We ran optB88-vdW//rev-vdW-DF2 on Al(N(CH3)2)2(iPr-amd) adsorbed on Al-terminated NiAl(100) (iPr-amd: N,N'-diisopropylacetamidinate) (remark: the same calculation in rev-vdW-DF2 missed its lab check on binding energies) and found that its ΔG_ads (harmonic approximation, 200 °C, 10 Pa) is -1.24 eV, its ΔG_ads (harmonic approximation, 300 °C, 10 Pa) is -0.84 eV and its ΔG_ads (harmonic approximation, 400 °C, 10 Pa) is -0.44 eV. We ran optB88-vdW//rev-vdW-DF2 on SiBr3CH3 on Si-terminated HfSi(210) (b < c < a setting) (remark: the same calculation in rev-vdW-DF2 missed its lab check on binding energies) and found that its ΔG_ads (harmonic approximation, 200 °C, 10 Pa) is 0.32 eV, its ΔG_ads (harmonic approximation, 300 °C, 10 Pa) is 0.57 eV and its ΔG_ads (harmonic approximation, 400 °C, 10 Pa) is 0.83 eV.